First-principles data

formula; space group; case; functional; remark; result
CCCC surface species on an WSi2(112) slab (tetragonal, Si-terminated); -; -; optB88-vdW//rev-vdW-DF2; the same calculation in rev-vdW-DF2 missed its lab check; formation energy with CH4(g) and H2(g) as reference states 7.14 eV
aqueous oxidation of the Si-Si bond of SiH2(OH)-SiH2CH3 (a cluster model of carbon-doped silicon) by HO2⁻; -; reactants plus 3 explicit H2O, etchant conc. 1 M, multistep oxidative route; PBE0-D3(BJ)/SMD//B3LYP-D4; "this method missed its lab check; the change with temperature is unreliable"; common logarithm of the transition-state theory (TST) rate per bond per second in 1 molar etchant at 80 °C 7.1
freestanding (100)-oriented ZrO2 thin film 8 cation layers thick, cut from the ferroelectric orthorhombic Pca2_1 phase; -; bulk polarization along c, pristine surfaces; LDA on r2SCAN+rVV10 geometries; not checked against measurements; "surface formation energy (mean of both faces) 1.75 J m⁻²; ΔE vs. bulk monoclinic (P21/c) 390.5 meV per cation; energy of the parent bulk crystal relative to the bulk monoclinic (P21/c) phase 40.1 meV per cation; absolute vacuum-level difference between the two surfaces 0.00 eV"
Pt; Fm-3m; freestanding 2.26-nm-thick (111)-oriented thin film, 10 ML thick; r2SCAN on rescaled PBEsol geometries; -; DOS at E_F 2.15 states/(eV atom)
Mo5Si3; I4/mcm; vacancy-mediated Mo self-diffusion jump, 2.45 Å hop between symmetry-equivalent Mo sites (Wyckoff 4b), jump vector (0, 0, -0.5) in fractional coordinates; r2SCAN + a wind-force scattering model; "this method missed its lab check; its sign is often wrong in transition metals"; wind effective valence times resistivity, K, with the current parallel to the atomic jump (negative sign for a wind force along the electron flow) -216 uOhm cm
Ta2N; P-31m; diffusion of interstitial H, ∥ [001], direction of lowest diffusivity, no quantum tunneling; r2SCAN+rVV10 + harmonic transition-state theory on rescaled r2SCAN geometries and vibrations; "not checked against measurements; reaching this path from the most stable site may cost more"; "log10 diffusivity (m²/s, T = 100 °C) -18.8; log10 diffusivity (m²/s, T = 400 °C) -13.1; log10 diffusivity (m²/s, T = 800 °C) -10.6; activation energy for diffusion from the Arrhenius slope at 400 °C 0.93 eV; log₁₀ of the diffusivity prefactor in m²/s at 400 °C -6.2"
Ta3N5; Cmcm; Cr incorporated on the Ta sublattice (Cr_Ta), 8f Wyckoff site, 6 N neighbours, mean distance 2.09 Å; r2SCAN with HSE06 band edges; "a charge may not be stable; this method missed its lab check on levels"; "ZPL position for electron capture by a center of charge 0 1.28 eV; relaxation energy E_rel (electron capture, initial charge 0) 0.80 eV; mean phonon energy ħω for electron capture at q = 0 68 meV; lower bound to the Huang-Rhys S factor for electron capture at a centre in charge state 0 11.7; classical energy barrier to non-radiative electron capture by the defect in charge state 0 0.07 eV"
ZnO; -; N interstitial (N_i), in the q = +3 charge state; r2SCAN; metastable, as the same atoms form a lower defect; "avg. Bader charge (2 O sites, 1.3 Å from defect center) -0.70 e; atoms-in-molecules (AIM) charge of one oxygen atom 2.5 Å from the defect's center -1.24 e; avg. Bader charge (3 Zn sites, 2.6 Å from defect center) 1.26 e; atoms-in-molecules (AIM) charge of one oxygen atom 2.6 Å from the defect's center -1.24 e; atoms-in-molecules (AIM) charge of one zinc atom 2.7 Å from the defect's center 1.31 e; avg. Bader charge (2 Zn sites, 2.8 Å from defect center) 1.26 e"
the gas-phase silylation Pt(MeCp)(CH3)3 + Si2H6 → Pt(MeCp)(SiH3)(CH3)2 + SiH3CH3; -; -; PW6B95-D3(BJ)//ωB97X-D3(BJ); not checked against measurements; ΔH_r(T = 298 K) -118.4 kJ/mol
BCl3 adsorbed on amorphous HfO2 with 6.7 OH per nm²; -; coverage 0.84 per nm², intact; RPA+rSE@PBEsol//r2SCAN+rVV10; "not checked against measurements; one small patch, and a learned potential made the glass; a bond of the surface opens"; energy of adsorption, negative when adsorption is favorable -2.10 eV
gaseous Si(NH2)4; -; name: tetraaminosilane; binary-encounter-Bethe (BEB) theory on Hartree-Fock orbitals with an ωB97M-V threshold; not checked against measurements; "total EI cross section (10 eV) 0.226 Å²; total EI cross section (12 eV) 0.855 Å²; total EI cross section (15 eV) 2.12 Å²; total EI cross section (20 eV) 4.73 Å²; total EI cross section (30 eV) 8.82 Å²; total EI cross section (50 eV) 12.4 Å²"
amorphous Al2O3 with 7.2 OH/nm²; -; "reaction O-H* + WF6 → O-WF5* + HF at a full inhibitor layer of acetic acid (bound by AcOH + OH* → C2H3O2* + H2O; 5.4 per nm²), 1.11 nm² periodic slab, gas held at 10 Pa"; transition-state theory on HSE06-D3(BJ)//r2SCAN+rVV10; "not checked against measurements; an unconfirmed saddle; one patch of a glass that a learned potential made; the reference layer relaxed to a lower form; the slab has a lower form; with estimated vibrations"; "Arrhenius parameter E_a for the rate constant from the adsorbed state at 400 °C 2.76 eV; log10 of the surface reaction rate constant relative to the adsorbed state, k in s⁻¹, T = 400 °C -7.4; lg of the reactive collision probability at the surface at 400 °C -22.5"
RhCl(PF3)2···SiH3 pre-reaction complex for gas-phase abstraction leading to Rh(PF3)2 + SiH3Cl; -; doublet state; ωB97X-D3(BJ); -; "r_Rh–Cl (bond cleaved in the reaction) 2.28 Å; Mayer bond index of the Rh-Cl bond that the reaction cleaves 0.94; Si–Cl distance (bond formed in the reaction) 3.10 Å; Si–Cl Mayer BO (bond made in the reaction) 0.07"
Si4O5N2 on Si(001); -; "Si atom (bonded to 4 O at 1.59 to 1.77 Å; 1.7 Å from the defect's centre; 3.4 Å into the amorphous Si4O5N2 from the interface) at an N vacancy (charge +1; 3.7 Å into the amorphous Si4O5N2 from the interface) in a stack"; PBEsol ΔSCF on HSE06 geometries; "atoms' shifts narrowly missed their lab check; one small model of the interface; atoms move off their sites; the frozen core made Si's shifts 12% too large in test molecules; includes this model's interface dipole"; "Si 2p CLS vs. the average BE inside defect-free Si 4.86 eV; initial-state (IS) core-level shift ΔE_IS of Si 2p, with the mean binding energy inside the defect-free silicon taken as zero 2.86 eV; Si 2p BE shift due to core-hole screening, relative to the mean line inside the Si in the absence of the defect 2.00 eV"
clean TiN(100) versus amorphous SiO2 with a surface OH density of 4.1 per nm²; -; "initial uptake of tricarbonyl(trimethylenemethane)ruthenium after the inhibitor hexafluoroacetylacetone (enol) (100 Pa; a layer with a one-molecule gap in each cell wherever it stays), precursor gas at 10 Pa"; transition-state theory on r2SCAN+rVV10 (no better than guessing on published processes); "this method missed its lab check on sticking probabilities; first steps on ideal surfaces, not a film's selectivity; one patch of a glass that a learned potential made; the limits are for a further step that takes 1 s or no time; the reference surface relaxed to a lower form; the slab has a lower form; this approach missed its lab check on selectivity; uptake on TiN(100) is rough"; "lower limit of log10 of the uptake rate on TiN(100) over that on SiO2 at 150 °C -13.5; lower limit of log10 of the uptake rate on TiN(100) over that on SiO2 at 250 °C -13.2; lower limit of log10 of the uptake rate on TiN(100) over that on SiO2 at 350 °C -13.0; upper limit of log10 of the uptake rate on TiN(100) over that on SiO2 at 150 °C -5.8; upper limit of log10 of the uptake rate on TiN(100) over that on SiO2 at 250 °C -3.4; upper limit of log10 of the uptake rate on TiN(100) over that on SiO2 at 350 °C -0.9"
ordered Hf0.5Zr0.5O2; Pc; Si incorporated on the Hf sublattice complexed with C incorporated on the O sublattice (Si_Hf–C_O), ordered alloy, ground-state structure in each charge state; r2SCAN; not checked against measurements; "defect relaxation volume in charge state -2 at E_F = E_VBM 9.3 Å^3; relaxation volume at charge -2, Fermi level at the bottom of the conduction band 5.2 Å^3; dE_f/dε_∥ ((001) biaxial strain, tension positive, charge state -2, E_F = E_VBM) -191 meV/%; strain sensitivity of the charged-state formation energy at the VBM, q = -2, uniaxial tensile stress along [100], signed per unit tensile strain -23 meV/%"
F atom elimination from MoF3Cl2 upon gas-phase electron capture to leave the MoF2Cl2⁻ anion; -; -; r2SCAN-D4//ωB97X-D3(BJ); not checked against measurements; thermochemical threshold E_th(0 K) 1.65 eV
clean Mo(110) surface; -; O atom (bonded to Ru) of intact adsorbed RuO4, at a coverage of 0.89/nm²; PBEsol ΔSCF on r2SCAN+rVV10 geometries; "not checked against measurements; partly dissociated, with a bond stretched by over 18%; at best metastable, as a reacted form is lower; a charge-transfer final state, so the main line may lie higher"; O 1s XPS chemical shift referenced to O bonded to Ru in the free RuO4 molecule after addition of the adsorbate-free surface's work function -4.51 eV
α-cristobalite SiO2(101) with single silanols (one OH per surface Si) at 4.9 per nm²; -; "reaction O-InMe2* + H2O → O-InMe(OH)* + CH4 (co-reactant's ligand exchange; following O-H* + InMe3 → O-InMe2* + CH4; the grafted In is bonded to one O and one OH of the surface), cell cross-section 1.63 nm² parallel to the surface"; ωB97M-V//r2SCAN+rVV10; r2SCAN+rVV10 missed its lab check on barriers; "activation energy with respect to the adsorbed reactant 1.30 eV; transition-state energy relative to the separated reactants 0.57 eV; reverse activation energy from the adsorbed products 1.62 eV"
amorphous indium gallium zinc oxide with an atomic ratio of In:Ga:Zn = 1:1:4; -; "O atom (bonded to 1 In and 3 Zn; 3.83 Å from the defect) at interstitial H (charge +1; as a hydroxyl; nearest metals Zn at 2.3 Å, Ga at 2.5 Å, Zn at 2.5 Å, In at 2.6 Å and Zn at 2.9 Å)"; LAK on r2SCAN geometries; "such values missed their lab check; a learned potential made the glass; includes a lasting rearrangement of the glass"; ¹⁷O QCC (C_Q) 1.73 MHz
amorphous indium gallium zinc oxide with an atomic ratio of In:Ga:Zn = 4:1:1; -; "O atom (of a hydroxyl; neighbours In at 2.13 Å (which has 5 O), In at 2.25 Å (6 O), In at 2.53 Å (6 O); H at 0.978 Å; 0.98 Å from the defect) at interstitial H (charge +1; as a hydroxyl; nearest metals In at 2.4 Å, In at 2.6 Å, In at 2.7 Å, Zn at 2.7 Å and In at 3.1 Å), broadening width 1 eV, energies corrected to reproduce the experimental peak in ZnO"; LAK with a full core hole on r2SCAN geometries; "not checked against measurements; a learned potential made the glass"; "O K-edge XANES peak height (absolute cross section, peak 1 of 2) 1.25 Mb; cross section at the 2nd of 2 maxima in the O K-edge NEXAFS 0.98 Mb"
AsH3 adsorption complex on OH-covered amorphous InGaZnO4, with 6.9 OH groups/nm²; -; non-dissociative adsorption, θ = 0.86 nm⁻²; r2SCAN+rVV10; "one small patch, and a learned potential made the glass; the surface is metastable, as it has a lower form"; "Bader charge on the adsorbate (net, positive for electron loss) 0.06 e; adsorption-induced vacuum level shift -0.16 eV"
clean InP(110) slab; -; Br atom (bonded to In of the surface) of reacted HBr (split into Br (on In) and H (on P)), at a coverage of 0.68/nm²; r2SCAN ΔSCF on r2SCAN+rVV10 geometries; "not checked against measurements; other products may be lower"; "Br 3d5/2 XPS chemical shift referenced to the Br atom bonded to H in the free HBr molecule -4.49 eV; ΔBE_initial(Br 3d5/2) vs. Br bonded to H in HBr(g) -1.54 eV; Br 3d5/2 core-level shift minus its initial-state part, relative to Br bonded to H in gas-phase HBr -2.95 eV"
amorphous In-Ga-Zn oxide (In:Ga:Zn = 1:3:6); -; "O atom (bonded to 1 Ga and 2 Zn; 2.69 Å from the defect) at an O vacancy holding one H (charge -1; as H on metal; the missing O was bonded to 2 Ga and 2 Zn; nearest metals Ga at 1.3 Å, Zn at 1.8 Å, Zn at 2.0 Å, Zn at 3.1 Å and Ga at 3.6 Å)"; HSE06 on r2SCAN geometries; "such values missed their lab check; a learned potential made the glass; metals trap two of the electrons, and in HSE06 such forms are almost never as stable as charge +1; includes a lasting rearrangement of the glass"; ¹⁷O QCC (C_Q) 5.77 MHz
diamond (C); -; diffusion of the Si_C-v_C complex, path: the lowest for long-range travel, charge -2; HSE06; the same calculation in r2SCAN missed its lab check; "lowest principal value of the elastic dipole difference, saddle point minus orientation-averaged ground state (positive = expansive) -27.6 eV; intermediate principal value of the saddle-point elastic dipole tensor relative to the orientation-averaged ground state (positive = expansive) 20.9 eV; largest eigenvalue of ΔP_ij = P_ij(saddle) − ⟨P_ij(ground state)⟩ averaged over orientations (positive for lattice expansion) 34.5 eV"
threefold-coordinated Si atom (neighbors Ge, O and Si) with S added near the interface of HfO2/SiO2 on Si0.75Ge0.25(001) biaxially strained to match Si; -; 0.6 Å below interface 1 on the Si0.75Ge0.25 side, top SiO2/Si0.75Ge0.25(001) interface; HISS; "one site in one model; a metastable level in HSE06; a lower structure may be missing; the passivant also bonds to other atoms; the defect moves or rebonds away from this site; the same calculation in HSE06 missed its lab check"; +1/0 trap level above the Si0.75Ge0.25 valence band edge 0.49 eV
AlAs; -; Ru incorporated on the Al sublattice (Ru_Al), charge state +1, free-carrier scattering neglected; PBEsol (partly with r2SCAN force constants) + T-matrix and Boltzmann transport; "the same calculation in r2SCAN missed its lab check on dopants that give free carriers; the defect's scattering is probably a little low"; "κ_L at 300 K with 1 × 10¹⁷ defects/cm³ 70.4 W m-1 K-1; lattice thermal conductivity at 300 K for a defect concentration of 1 × 10¹⁸ cm⁻³ 69.5 W m-1 K-1; lattice thermal conductivity (LTC) with 1 × 10^19 defects/cm^3 at T = 300 K 62.2 W m-1 K-1; κ_L at 300 K with 1 × 10²⁰ defects/cm³ 36.9 W m-1 K-1; phonon thermal conductivity at 300 K and a defect density of 1 × 10²¹ cm⁻³ 14.2 W m-1 K-1"
CHNH_ads → CNH_ads + H_ads on aluminum-terminated RuAl(100); -; -; harmonic transition-state theory on RPBE//rev-vdW-DF2; -; "200 °C forward rate constant, log10(k/s⁻¹) 0.8; 300 °C forward rate constant, log10(k/s⁻¹) 2.8; 400 °C forward rate constant, log10(k/s⁻¹) 4.3; log10 of the reverse reaction rate per site in s⁻¹ at unit coverages and 300 °C 9.3"
Si22C22O33H66 model of organosilicate glass (SiCOH) with a methyl-to-silicon ratio of 1; -; reaction Si-O + H2O → Si-OH + H-O of one molecule with one Si-O bond, at one 1.63 Å bond picked as typical, with the attacked Si bonded to 3 O and 1 C, and the leaving O to 2 Si at an angle of 130° to the bond, before the molecule comes; r2SCAN+rVV10; the glass is a bond-switching model; "atoms-in-molecules (AIM) charge on the Si undergoing attack 3.15 e; partial charge (Bader) on the leaving O -1.64 e"
gaseous ScS; -; name: scandium monosulfide; binary-encounter-Bethe (BEB) theory on Hartree-Fock orbitals with an ωB97M-V threshold; "not checked against measurements; Hartree-Fock's electronic state may differ from DFT's"; "total EI cross section (8 eV) 0.426 Å²; total EI cross section (10 eV) 1.48 Å²; total EI cross section (12 eV) 3.12 Å²; total EI cross section (15 eV) 5.09 Å²; total EI cross section (20 eV) 7.21 Å²; total EI cross section (30 eV) 9.22 Å²"
single gas-phase pair of neutral Ge and Pb atoms; -; head-on approach along the lowest potential curve found, at the stated c.m. energy; scalar-relativistic PBE0; "not checked against measurements; lacks spin-orbit coupling, which matters here"; "minimum approach distance at an energy of 1 eV 1.964 Å; minimum approach distance at an energy of 3 eV 1.856 Å; minimum approach distance at an energy of 10 eV 1.659 Å; minimum approach distance at an energy of 30 eV 1.432 Å; minimum approach distance at an energy of 100 eV 1.167 Å"
gas-phase reaction SnH3(OtBu) → SnH2 + tBuOH; -; -; CCSD(T)//PBE0-D3(BJ); not checked against measurements; 298 K reaction enthalpy 88.8 kJ/mol